GAM run on Al1 As3 Ga3 Sb1 in #160, shear strain of +2.4% between the [0001] and [1-100] directions finished: theoretical energy gap = 0.00 eV
GW (G0W0 from PBE) run on Ag2 Cl6 Pb1 Sr1 in #148, 4.5 GPa finished: theoretical energy gap = 4.57 eV
HSE06 run on Ac1 Ga1 O4 Sr1 in #107, lattice fixed to that of SrAcAlO4 finished: theoretical energy gap = 4.82 eV
LC-ωPBE run on ordered Mg0.75Zn0.25O in #25, 8 GPa finished: theoretical energy gap = 8.96 eV